Simulation summary

Crystal	Symmetry	System	Theory	Result
titanium tungsten molybdenum silicide (Ti2WMoSi4)	Pmm2	substitutional Hf on the Ti site (next to 6 Si, 2 Ti and 4 W), 1 out of 8	DFT-PBEsol	cell parameter a 3.053 Å; lattice constant b 8.040 Å; c lattice constant 4.729 Å; mean dopant-site bond length (CN = 12) 2.806 Å; volume change per atom 1.319 %
aluminum vanadate	I-4m2	substitutional Hg on the Al site, 1 out of 5	DFT-PBE	cell parameter a 3.686 Å; c lattice constant 10.20 Å; mean dopant-site bond length (CN = 6) 2.367 Å; volume change per atom 10.74 %
ordered Mg0.6Zn0.4O	Immm	-	DFT-PBEsol	cell parameter a 3.002 Å; lattice constant b 4.234 Å; c lattice constant 14.96 Å; mass per unit volume 4.956 g cm⁻³; average nearest-neighbour interatomic distance 2.103 Å; minimum interatomic distance 2.095 Å
PtInAl intermetallic	I-4m2	substitutional Ag on the Pt site, 25% Ag-doped, under +3.6% (001) epitaxial strain	DFT-PBEsol	cell parameter a 4.510 Å; c lattice constant 5.967 Å; mean dopant-site bond length (CN = 8) 2.777 Å; volume change per atom 1.093 %
PtNi7 intermetallic	C2/m	substitutional Pd on the Ni site (site 4 of 4), 14.3% Pd-doped	DFT-PBEsol	cell parameter a 8.804 Å; lattice constant b 5.084 Å; c lattice constant 4.389 Å; mean dopant-site bond length (CN = 12) 2.557 Å; volume change per atom 4.874 %
cesium bromide	I4/mmm	substitutional Te on the Br site, (001)-oriented, in-plane biaxial strain of -1.5%, 1 of 16 sites doped	DFT-PBE	cell parameter a 5.145 Å; c lattice constant 7.489 Å; mean dopant-site bond length (CN = 6) 3.782 Å; volume change per atom 0.761 %
SiGe5C6	P31m	N substituting for C (site 2 of 3), 1 in 18	DFT-r2SCAN	cell parameter a 5.551 Å; c lattice constant 5.246 Å; mean dopant-site bond length (CN = 4) 2.002 Å; volume change per atom 0.158 %
layered hexagonal aluminum nitride	-	substitutional Si on the Al site, 1 out of 16	DFT-PBEsol	cell parameter a 3.305 Å; c lattice constant 4.127 Å; mean dopant-site bond length (CN = 5) 1.879 Å; volume change per atom -0.090 %